compound & space group & theory & result \\
\hline
K$_{2}$Pd(CN)$_{4}$ & P2$_{1}$/c & r2SCAN & main component V$_{zz}$ of the EFG tensor at K 1.06 ×10²¹ V/m²; quadrupole asymmetry parameter for potassium 0.64; magnitude of C$_{Q}$(K) 1.55 MHz; highest ν$_{NQR}$(K) 0.826 MHz \\
Zr(BH$_{4}$)$_{4}$ & P$\bar{4}$3m & r²SCAN+rVV10 & main component V$_{zz}$ of the EFG tensor at Zr 0.00 ×10²¹ V/m²; main component V$_{zz}$ of the EFG tensor at B -1.36 ×10²¹ V/m²; quadrupole asymmetry parameter for boron 0.00; magnitude of C$_{Q}$(B) 1.34 MHz; highest ν$_{NQR}$(B) 0.668 MHz \\
NbRuPd & C2/m & r2SCAN & main component V$_{zz}$ of the EFG tensor at Nb 4.00 ×10²¹ V/m²; quadrupole asymmetry parameter for niobium 0.24; magnitude of C$_{Q}$(Nb) 30.9 MHz; highest ν$_{NQR}$(Nb) 5.13 MHz; main component V$_{zz}$ of the EFG tensor at Ru 8.89 ×10²¹ V/m²; quadrupole asymmetry parameter for ruthenium 0.05 \\
NbV$_{2}$Rh & P4$_{2}$/mmc & r2SCAN & main component V$_{zz}$ of the EFG tensor at Nb 13.9 ×10²¹ V/m²; quadrupole asymmetry parameter for niobium 0.00; magnitude of C$_{Q}$(Nb) 108 MHz; highest ν$_{NQR}$(Nb) 18.0 MHz; main component V$_{zz}$ of the EFG tensor at V -1.11 ×10²¹ V/m²; quadrupole asymmetry parameter for vanadium 0.34 \\
Ca$_{2}$Cu$_{4}$Zn$_{3}$Ga & P$\bar{4}$m2 & r2SCAN & main component V$_{zz}$ of the EFG tensor at Ca 0.79 ×10²¹ V/m²; quadrupole asymmetry parameter for calcium 0.26; magnitude of C$_{Q}$(Ca) 0.776 MHz; highest ν$_{NQR}$(Ca) 0.165 MHz; main component V$_{zz}$ of the EFG tensor at Ga -2.18 ×10²¹ V/m²; quadrupole asymmetry parameter for gallium 0.00 \\
BaAsS$_{3}$ & P2$_{1}$/c & r²SCAN+rVV10 & main component V$_{zz}$ of the EFG tensor at Ba -4.72 ×10²¹ V/m²; quadrupole asymmetry parameter for barium 0.18; magnitude of C$_{Q}$(Ba) 27.0 MHz; highest ν$_{NQR}$(Ba) 13.5 MHz; main component V$_{zz}$ of the EFG tensor at As 1.27 ×10²¹ V/m²; quadrupole asymmetry parameter for arsenic 0.41 \\
Sr$_{2}$YCu$_{2}$CoO$_{7}$ & Fmmm & r²SCAN+U & main component V$_{zz}$ of the EFG tensor at Cu -9.61 ×10²¹ V/m²; quadrupole asymmetry parameter for copper 0.04; magnitude of C$_{Q}$(Cu) 51.1 MHz; highest ν$_{NQR}$(Cu) 25.6 MHz; main component V$_{zz}$ of the EFG tensor at Co 6.34 ×10²¹ V/m²; quadrupole asymmetry parameter for cobalt 0.57 \\
Ta$_{2}$Ni$_{3}$Si & R$\bar{3}$m & r2SCAN & main component V$_{zz}$ of the EFG tensor at Ta -6.05 ×10²¹ V/m²; quadrupole asymmetry parameter for tantalum 0.00; magnitude of C$_{Q}$(Ta) 463 MHz; highest ν$_{NQR}$(Ta) 99.3 MHz; main component V$_{zz}$ of the EFG tensor at Ni -1.85 ×10²¹ V/m²; quadrupole asymmetry parameter for nickel 0.21 \\
Cu$_{2}$SnS$_{3}$ & Imm2 & r2SCAN & main component V$_{zz}$ of the EFG tensor at Cu 2.20 ×10²¹ V/m²; quadrupole asymmetry parameter for copper 0.49; magnitude of C$_{Q}$(Cu) 11.7 MHz; highest ν$_{NQR}$(Cu) 6.08 MHz; main component V$_{zz}$ of the EFG tensor at Sn -10.0 ×10²¹ V/m²; quadrupole asymmetry parameter for tin 0.55 \\
Sc$_{8}$CoIn$_{3}$ & P6$_{3}$mc & r2SCAN & main component V$_{zz}$ of the EFG tensor at Co 1.59 ×10²¹ V/m²; quadrupole asymmetry parameter for cobalt 0.00; magnitude of C$_{Q}$(Co) 16.2 MHz; highest ν$_{NQR}$(Co) 3.47 MHz; main component V$_{zz}$ of the EFG tensor at In 5.27 ×10²¹ V/m²; quadrupole asymmetry parameter for indium 0.65 \\
Cs5OBrCl2 & Immm & r²SCAN+rVV10 & main component V$_{zz}$ of the EFG tensor at O -2.75 ×10²¹ V/m²; quadrupole asymmetry parameter for oxygen 0.01; magnitude of C$_{Q}$(O) 1.70 MHz; highest ν$_{NQR}$(O) 0.510 MHz; main component V$_{zz}$ of the EFG tensor at Br 2.43 ×10²¹ V/m²; quadrupole asymmetry parameter for bromine 0.21 \\
Ba2CuTeO6 & I4/mmm & r²SCAN+U & main component V$_{zz}$ of the EFG tensor at Ba 0.47 ×10²¹ V/m²; quadrupole asymmetry parameter for barium 0.00; magnitude of C$_{Q}$(Ba) 2.67 MHz; highest ν$_{NQR}$(Ba) 1.33 MHz; main component V$_{zz}$ of the EFG tensor at Cu -19.7 ×10²¹ V/m²; quadrupole asymmetry parameter for copper 0.01 \\